Calculated properties

At the DFT-HSE06 level, a defect pair of Ge replacing Y and an Y-site vacancy in cubic yttrium sesquioxide (space group Ia$\bar{3}$, cubic) (charge -1, spin 1/2, on the Y site with 6 O at a mean 2.28 Å and the Y site with 6 O at a mean 2.28 Å, about C1 symmetry, nucleus: Y with 6 O at 2.24 to 2.33 Å, 5.05 Å from the atom with the most spin) (remark: this charge is never the stable one; the isotropic part lacks core polarization) shows a ⁸⁹Y Fermi contact coupling a$_{iso}$ of -0.59 MHz and a ⁸⁹Y dipolar hyperfine coupling constant T (A∥ = A$_{iso}$ + 2T) of -0.28 MHz.